Simulation summary

formula	symmetry	method	hole mass (at 20° from [101]) [m_e]	hole mass (along b) [m_e]	hole mass (at 17° from [10−1]) [m_e]
C₁₀H₈CaO₁₁Zn	P2/c	r²SCAN+rVV10	3.7	18	19